Computed values

TaW2Mo in P2/m, -1% uniaxial strain along [010]
functional: SevenNet-0 (machine-learned potential)
energy relative to the unstrained cell: 0.834 meV/atom
uniaxial stress, positive in tension: -1.660 GPa

Ti₃V₂S₂Se₈ in P3m1
functional: DFT (PBE)
remark: doubtful: it includes the strain energy of another functional's geometry
energy of formation: -0.97 eV per atom

BaPbSn₂O₆ in I4mm
functional: PBE+U
remark: doubtful
hole mass (harmonic mean over directions): 1.220 m_e

CdTe
functional: r2SCAN meta-GGA
density: 5.652 g/cm³
mean distance to the nearest neighbour: 2.840 Å
lattice constant a: 6.558 Å
mean distance from the Cd site to its 4 nearest neighbours: 2.840 Å
experimental value: density = 5.85 g/cm³ (300 K), a = 6.477 Å (cubic)

Si₅Ge₇P₁₆ in P1
functional: r2SCAN meta-GGA
computed smallest direct gap: 0.530 eV

MnNiCl₄ in Cmmm, +2.25% shear strain between [001] and [010]
functional: DFT (PBE)
net moment: 0.50 μB per atom

NiAl in C2/m, +1% biaxial strain in the (010) plane
functional: r2SCAN meta-GGA
longest distance from Ni to its first shell of neighbours: 2.761 Å
strain normal to the (010) plane: -0.831 %

Mn₂STe in R3̄m, +2.4% uniaxial strain along [0001]
functional: PET-OMat-S (machine-learned potential)
volume: 19.4 Å³ per atom

RuNiAl₂ in P4/mmm, +1.5% shear strain between [100] and [001]
functional: DFT (PBEsol)
mean distance to the nearest neighbour: 2.520 Å
shortest distance from Ru to its first shell of neighbours: 2.529 Å
longest distance from Ru to its first shell of neighbours: 2.971 Å

YAuO₂ in P6₃/mmc, +3% biaxial strain in the (0001) plane
functional: DFT (PBE)
strain normal to the (0001) plane: -1.933 %

MnFeCu₃Ni₃ in P4̄m2
functional: DFT (PBEsol)
net moment: 1.06 μB per atom

β-Ge₃N₄ in P6₃/m, -1% uniaxial strain along [0001]
functional: DFT (PBE)
remark: doubtful
hole mass (harmonic mean over directions): 3.810 m_e